{"formula": "zinc-blende Si₀.₅Ge₀.₅", "sg": "F-43m, no. 216", "case": "vacancy-B pair (V_Si–B_Si), an ordered alloy, charge -1, Cs symmetry", "xc": "RPBE at r²SCAN's lattice", "remark": "another spin is lower in r2SCAN", "average distance between the defect B and its 3 neighbouring Ge atoms in a supercell of 64 lattice sites sampled at a single k-point [Å]": 2.127}